Computed values

DFT-PBE run on B2 NiAl (Pm-3m), at 7.5 GPa finished: elastic constant C44 = 135.1 GPa, Poisson's ratio (Hill average) = 0.311, longitudinal speed of sound in a polycrystal = 7.003 km/s, transverse speed of sound in a polycrystal = 3.669 km/s, elastic Debye temperature = 539.7 K [expt.: NiAl (B2, Pm-3m) at ambient pressure: C44 112 GPa (single crystal, 298 K); NiAl (Pm-3m) at ambient pressure: Poisson's ratio 0.313 (298 K)]